Formula; System; Method; Remark; C_Q(¹⁷O) [MHz]
amorphous InGaZnO₄ generated with a cooling rate of 3 K/ps; "O atom (bonded to 3 In and 1 Ga; 3.50 Å from the defect) at interstitial H (charge -1; as a hydroxyl; nearest metals Ga at 2.5 Å, Zn at 2.5 Å, In at 2.6 Å, In at 2.6 Å and Zn at 3.3 Å)"; LAK on r2SCAN geometries; "such values missed their lab check; a learned potential made the glass; it may ionize in a larger cell; metals trap two of the electrons, and in HSE06 such forms are almost never as stable as charge +1"; -2.64